{"compound": "hexagonal La2O3", "space_group": "P-3m1", "system": "Sr on La's site next to a vacancy of O, in its lowest form at each charge", "method": "r2SCAN", "remark": "not checked against measurements", "lowest principal value of the defect elastic dipole, q = +1, Fermi energy at the valence-band maximum (expansion positive) [eV]": 0.0, "elastic dipole P_mid (intermediate eigenvalue, positive for outward expansion of the crystal), charge +1, EF = VBM [eV]": 0.0, "P1 in the +1 charge state for EF = Ev (elastic dipole principal values ordered P1 ≥ P2 ≥ P3, positive for dilatation of the crystal) [eV]": 1.4}